* AlBN2 in P3m1, #156: DFT (r2SCAN) mean atomic volume 8.2 Å3/atom
* Ti3Mo3Al2C4 in P3m1, neutral Ti vacancy (site 2 of 3), 48-atom cell: RPBE near-Fermi-level density of states (DOS, window half-width ≈ 0.4 eV) 0.407 states/eV per atom
* ordered Cd0.5Zn0.5O in P3m1, #156: HSE03 calculated band gap 1.21 eV
* ordered Zr0.5Ti0.5O2 (100) in Pmma, #51, 7.8-Å-thick slab: r²SCAN+D3(BJ) surface formation energy 1.02 J/m²
* Cl2I2Tl2Zn in P21, #4: DFT (PBE) mean atomic volume 37.4 Å3/atom
* MoSe2TaTe2 in P-6m2, #187, neutral native Te interstitial, 24-atom supercell, referenced to the pure elements: rev-vdW-DF2 (remark: doubtful: the cells may differ in a second way, such as a distortion that only some of them made, so their differences needn't come from the stated change) defect formation energy 2.96 eV
* scandium indium gallium nitride ScInGaN3 in P3m1, #156: PW91 (remark: doubtful: it includes the strain energy of another functional's geometry) enthalpy of formation -0.69 eV/atom
* rock-salt HfN (001), 11.3-Å-thick slab: DFT (r2SCAN) near-Fermi-level density of states (DOS, window half-width ≈ 0.2 eV) 0.289 states/eV per atom
* AlAs5In5P in P1, #1, neutral P-on-In antisite defect (site 3 of 5), 24-atom simulation cell: DFT (PBEsol) average outward displacement of the defect's nearest neighbors -0.172 angstrom, max. displacement of host atoms 0.248 angstrom
* L10 NiPt in P4/mmm, (101) surface, 13.0 Å film: MEAM (force field) surface formation energy 1.66 J/m²
* ordered Sn0.125Si0.875 in P-43m, #215: DFT (PBE) lattice parameter a 5.612 angstrom
* GeO6Si2 in C2, #5: PBE+D3(BJ) calculated band gap 4.56 eV
* ordered Sn0.5Ge0.5S0.5Te0.5 (11-20) in R3m, #160, 4.2-Å-thick slab: DFT (PBEsol) calculated band gap 0.99 eV
* sudburyite (PdSb) in P63/mmc: PET-OMat-S (machine-learned potential) enthalpy of formation -0.42 eV/atom
* ordered W0.25Mo0.75N in P-6m2, #187, neutral Mo-on-W antisite defect, 32-atom supercell, referenced to the pure elements: DFT (r2SCAN) (remark: doubtful: it includes the strain energy of another functional's geometry) defect formation energy -0.22 eV
* calcium manganese silicide CaMnSi in P4/nmm, #129, (100) surface, 7.9-Å-thick slab: DFT (PBE) ⟨dNN⟩ 2.545 angstrom, separation of the film's two opposite outermost atomic planes 6.320 angstrom, shortest interatomic distance 2.289 angstrom
* BN in F-43m, (110) surface, 7.7 Å film: DFT (PBE) ionisation energy 6.57 eV
* zinc-blende AsGa in F-43m, #216, Te incorporated on the As sublattice, substitution level 1/16: PET-OMAD-S (machine-learned potential) substitution energy 0.22 eV
* BIn2N3 in Cmc21, #36: PET-MAD-S 1.6 (machine-learned potential) incompressibility 203 GPa
* manganese iridium silicide MnIrSi in Pnma, #62: DFT (PBE) lattice parameter a 6.038 angstrom, cell length b 3.857 angstrom, unit-cell parameter c 7.239 angstrom, ρ 10.85 g cm⁻³, ⟨dNN⟩ 2.443 angstrom, shortest interatomic distance 2.356 angstrom
* TiNbCo4 intermetallic in F-43m, #216: DFT (PBEsol) lattice parameter a 6.592 angstrom
* beta-Ge2Mo (001), 16.4-Å-thick slab: DFT (PBEsol) surface formation energy 1.75 J/m²
* ordered KTa0.5Nb0.5O3 in P4mm, #99: DFT (r2SCAN) (remark: doubtful: it includes the strain energy of another functional's geometry) enthalpy of formation -2.88 eV/atom
* palladium silicide Pd2Si in I4/mmm, #139, (001) biaxial strain, ε∥ = +1.5%: DFT-LDA near-Fermi-level density of states (DOS, window half-width ≈ 0.4 eV) 0.418 states/eV per atom